{"formula": "tetragonal Ti₂NiRh₂CuAl₂", "sg": "P4̄m2", "xc": "r2SCAN meta-GGA", "bulk modulus [GPa]": 185}
{"formula": "tetragonal Ti₂Ru₅GaB₂", "sg": "P4/mbm", "xc": "r2SCAN meta-GGA", "mean interband ε2 from 800 to 2500 nm": 26}
{"formula": "tetragonal SrCuPS₄", "sg": "I4̄", "xc": "r²SCAN + spin-orbit coupling", "valence spin splitting [meV]": 9, "conduction spin splitting [meV]": 6}
{"formula": "orthorhombic HfV₂B₄", "sg": "Immm", "xc": "r2SCAN meta-GGA", "interband ε2 (0.5 eV)": 66, "interband ε2 (0.75 eV)": 49, "interband ε2 (1 eV)": 41, "interband ε2 (1.25 eV)": 32, "interband ε2 (1.5 eV)": 31, "interband ε2 (2 eV)": 21}